* Ti3F6Br2Cl4 (space group C2/m): PBE+D3(BJ) average volume per atom 24 Å³ per atom
* (11-20) 2H-aluminum phosphide surface, film thickness 9.6 Å: DFT (PBEsol) ionization potential 5.8 eV
* (100) AlNO4 surface (space group P2_1), film thickness 11.6 Å: DFT-LDA ionization potential 7.1 eV
* Ni (nickel), (111)-oriented surface, film thickness 16.0 Å: CHGNet 0.3.0 (machine-learned potential) surface energy σ 1.7 J/m^2 [experiment: Ni (Fm-3m): mean surface energy 2.28 J/m² (crystal-vapor)]
* ordered W0.25Mo0.75N (space group P-6m2): DFT (PBE) (remark: doubtful: it includes the strain energy of another functional's geometry) E_form -0.4 eV/atom
* Li2TeO3 (lithium tellurite) (space group C2/c), ultrathin sheet, 1 ML: HSE06@PBE calculated E_g (direct) 5.587 eV
* ordered Zr0.5Ti0.5N (space group R-3m): DFT (PBE) unit-cell parameter a 3.135 Å, lattice parameter c 30.64 Å
* MgCdZn2O4 (space group Amm2), (010) surface, 8.0 Å film: revPBE (remark: doubtful: it includes the strain energy of another functional's geometry) surface energy σ 1.6 J/m^2
* Au (gold), (311)-oriented surface, film thickness 3.7 Å: DFT (PBEsol) electronic DOS in a window of about ±0.2 eV centered on the Fermi energy 0.373 states/eV per atom
* Al2ClF5 (space group I4/mmm): vdW-DF-cx (remark: doubtful: it includes the strain energy of another functional's geometry) E_form -3.1 eV/atom
* (11-20) GaAl2N3 surface (space group P3m1), film thickness 4.7 Å: HSE06@PBE ionization potential 6.2 eV
* YScIn2N4 (space group C2/m): DFT (PBEsol) Hill shear modulus 95.99 GPa, aggregate Young's modulus Y (VRH) 244.8 GPa, Poisson's ratio (Hill) 0.275, longitudinal acoustic velocity (polycrystalline average) 6.701 km s⁻¹, transverse elastic wave velocity in the polycrystal 3.734 km s⁻¹